DFT results

| Formula | Space group | Method | Result |
|---|---|---|---|
| Y2O2(C2O4) | C2/m | r²SCAN | calculated density 4.12 g cm⁻³; decomposition energy (negative if stable) 141 meV per atom; cohesion energy 6.62 eV/atom |
| P3Te2Zr4 | No. 166 | r2SCAN+rVV10, from the Fermi surface | mean intraband plasma frequency 3.30 eV |
| Cd3Te2I2 | P-4m2 | r2SCAN+rVV10 | m*_DOS,e 0.17 m_0; minimum directional electron effective mass 0.17 m_0; m*e along the heaviest axis 0.20 m_0; CB to CB+1 separation ΔE at the CBM k-point 1.61 eV; DOS effective mass md* for holes 1.80 m_0; mh* along the lightest direction 0.64 m_0 |
| F6K2LiV | No. 225 | r2SCAN+U | atomic volume 12.8 Å^3/atom |
| gallium(I) tetrachloroaluminate | No. 85 | r2SCAN, of the electrons alone, at long wavelengths | birefringence 0.145; refr. index 1.742 |
| (NO)(BrF6) | R3 | r2SCAN+D4 | magnetic moment per atom 0.00 μ_B/atom |
| ScSe2Y | No. 166 | linear response in PBEsol | electron-phonon coupling constant λ 0.87 |
| Ba3Bi2IPt2 | No. 194 | r2SCAN+rVV10 | intermediate plasma frequency ωp normalized to the smallest ωp 10.2 |
| calcium indate | No. 8 | r²SCAN | electron effective mass 0.27 m_0 |
| AlCOSc | No. 186 | r²SCAN | calculated density 3.58 g cm⁻³; decomposition energy (negative if stable) -36 meV per atom; cohesion energy 6.45 eV/atom |
| Na5Sb4 | No. 139 | r2SCAN+rVV10 | magnetic moment per atom 0.00 μ_B/atom |
| F6P2Se6W3 | No. 150 | r2SCAN+rVV10 with independent particles and HSE06's gap, where absorption reaches 1 per μm | photon energy at which the absorption coefficient reaches 1 μm⁻¹ 2.08 eV |
| HNa2SbSr | No. 140 | r2SCAN+rVV10 | calculated density 3.57 g cm⁻³; cohesion energy 2.59 eV/atom |
| AuPbSb | No. 186 | r2SCAN+rVV10 | calculated density 10.82 g cm⁻³; decomposition energy (negative if stable) -2 meV per atom; cohesion energy 3.30 eV/atom; DOS at the Fermi level 0.22 per eV per atom |
| AuLiSn | No. 216 | r2SCAN, for the best-conducting or the mean polarisation | ħω_p of the lowest plasmon (most conductive polarisation or polarisation average) 3.30 eV |
| yttrium sesquiselenide | No. 62 | an independent-particle absorption spectrum (r2SCAN+rVV10, shifted to HSE06's gap) | IPA optical dielectric constant 8.15; long-wavelength birefringence in the independent-particle approximation 0.087; independent-particle refractive index in the long-wavelength limit 2.85; polarization anisotropy of the absorption onset 0.04 eV; calculated absorption onset offset E_onset − Eg 0.68 eV |